Computed values

InSb₃Se₃Te₃ (R3m, #160); PBE+D3(BJ); a 4.157 Å; cell length c 56.95 Å
Ca₂NH (calcium nitride hydride) (P3̄m1, #164); PBEsol; formation energy from the elements -0.82 eV per atom
diamond cubic Si (Fd-3m), (110) surface, 7.7 Å film, hydrogen-capped; HSE06@PBE; ionization potential 5.12 eV
half-Heusler TiPtGe, (110) slab, slab thickness = 10.5 Å; optB88-vdW; conduction band minimum below the vacuum level 4.44 eV
galena (lead(II) sulfide); LDA; calculated VBM–CBM gap 0.16 eV [measured: band gap = 0.42 eV (300 K)]
rubidium indium sulfide RbInS₂ (I4̄2d, #122); LDA; calculated direct band gap 1.706 eV
marcasite-type copper diselenide; PBEsol; density of states within about 0.4 eV of the Fermi energy 0.453 states/eV per atom
molybdenum rhenium sulfide MoReS₄ (Pmmn, #59), sheet, thickness of 4 layers; PBE+D3(BJ); work function φ 4.40 eV
InGaAlP3 (P3m1), (11-20) surface, 7.9 Å film; r2SCAN; conduction band minimum below the vacuum level 4.09 eV
orthorhombic PtSi (Pnma), (001) surface, 9.0 Å film; PBE; work function φ 4.79 eV [measured: PtSi (Pnma): work function = 4.97 eV]
YAlO₃ (yttrium orthoaluminate) (R32, #155), Yᵢ⁰, supercell of 40 atoms; rVV10; net spin magnetization integrated over the cell 1 Bohr magnetons; largest on-site spin moment 0.350 Bohr magnetons
GaN (gallium nitride) (R3̄m, #166), (112̄0) slab, slab thickness = 6.3 Å; LDA; calculated direct band gap 0.590 eV [measured: bulk GaN (wurtzite, P63mc): band gap = 3.42 eV (300 K)]
tin germanide Sn₅Ge₃ (P4̄3m, #215), P_{Ge}, 1/12 substitution; r2SCAN; density of states within about 0.4 eV of the Fermi energy 0.119 states/eV per atom
zirconium carbosulfide MAX phase (P6₃/mmc, #194), Sᵢ⁰, 32-atom simulation cell, with respect to the elemental phases; PBE; energy of formation 5.06 eV
Heusler VMn₂Al (Fm3̄m, #225), (110) slab, slab thickness = 6.1 Å; PBEsol (remark: doubtful); work function φ 4.93 eV
PdAsP (Cc); LDA; formation energy from the elements -0.38 eV per atom
Cu3In2AlO6 (C2/m); PBEsol; average volume per atom 12.4 A^3/atom
InGa₃SbP₃ (R3m, #160); MACE-MPA-0 (machine-learned potential); formation energy from the elements -0.26 eV per atom
scandium indium nitride ScInN₂ (P3m1, #156), (112̄0) slab, slab thickness = 5.3 Å; PBEsol; conduction band minimum below the vacuum level 3.54 eV
MoGeSi (Fdd2, #43); PBEsol; formation energy from the elements -0.31 eV per atom
Nb4V2C3 (C2/m), (110) surface, 9.0 Å film; PBE; ⟨dNN⟩ 2.075 Å; slab thickness between the outermost nuclei 8.319 Å; shortest interatomic distance d_min 1.984 Å
Pb₄TeS₃ (Pm3̄m, #221); PET-OMAD-S (machine-learned potential); B0 50 GPa
scandium copper indium oxide ScCu₂InO₄ (C2/m, #12), (010) slab, slab thickness = 4.9 Å; HSEsol; conduction band minimum below the vacuum level 3.31 eV
W₄SSe₇ (P3m1, #156), Br_{Se} (site 2 of 7), 1/21 substitution; PBE+D3(BJ); a 3.257 Å; cell length c 25.45 Å; ⟨d⟩ from the doped site to its 3 NNs 2.626 Å; relative change in mean atomic volume -0.285 %